When the (1 1 0) surface of Ir3Ru2Zn (space group #123) (slab thickness = 11.5 Å) is calculated with HSE06, the electronic density of states near the Fermi level (within about 0.2 eV) is 0.704 states/eV per atom.
We ran SG4 on the (10-10) surface of IrOSc3 (space group #167) (slab thickness = 7.0 Å) and found that its electronic density of states near the Fermi level (within about 0.2 eV) is 0.794 states/eV per atom.
When C2Nb2Ta (space group #166) is calculated with PBEsol, the electronic density of states near the Fermi level (within about 0.2 eV) is 0.375 states/eV per atom, the Voigt–Reuss–Hill shear modulus is 141.7 GPa, the Young's modulus (Voigt–Reuss–Hill average) is 360.9 GPa, the elastic stiffness coefficient c11 is 491.4 GPa, the elastic stiffness coefficient c12 is 117.6 GPa and the elastic stiffness coefficient c13 is 179.0 GPa.
We ran PBEsol on the (1 1 0) surface of AsMn2V (space group #225) (slab thickness = 12.0 Å) (remark: doubtful) and found that its electronic density of states near the Fermi level (within about 0.2 eV) is 0.677 states/eV per atom, its spin polarization around the Fermi energy is -37.00 % and its maximum site-projected spin moment is 1.426 μ_B.